First-principles data

W(110) (clean surface), surface W atom (bonded to 10 W, and to Cl of the adsorbate; level with the adsorbate-free surface's top heavy atom; one of 9 alike) beside reacted WOCl4 (split into ClOW (on W) and 3 × Cl (on W)), surface coverage 0.88 nm⁻² | PBEsol ΔSCF on r2SCAN+rVV10 geometries (remark: its lab check passed, but had no case like this; other products may be lower) | W 4f7/2 binding energy (referenced to the Fermi level, calibrated to one measured line) 31.23 eV | ΔE_B(W 4f7/2) relative to the substrate line -0.16 eV